First-principles data

Within LAK on r2SCAN geometries, an O atom (bonded to 3 In and 2 Ga; 3.79 Å from the defect) at an O vacancy (charge 0; the missing O was bonded to 2 In, 1 Ga and 1 Zn; nearest metals In at 2.1 Å, Zn at 2.2 Å, In at 2.3 Å, Ga at 2.4 Å and Zn at 3.3 Å) in amorphous InGaZnO4 (remark: such values missed their lab check; a learned potential made the glass) is found to have a ¹⁷O quadrupolar coupling constant C_Q of -2.99 MHz.